DFT results

Crystal & Space group & Case & Theory & Nearest-neighbor Mo-S distance (charge state +3) [Å] & Nearest-neighbor Mo-S distance (charge state +2) [Å] & Nearest-neighbor Mo-Zn distance (charge state +1) [Å] & Nearest-neighbor Mo-Zn distance (charge state 0) [Å] \\
\hline
cubic ordered ZnSe$_{0.25}$S$_{0.75}$ & P-43m & molybdenum at an interstitial site, alloy with an ordered atomic arrangement & hybrid DFT (HSE06) & 2.58 & 2.61 & 2.62 & 2.57 \\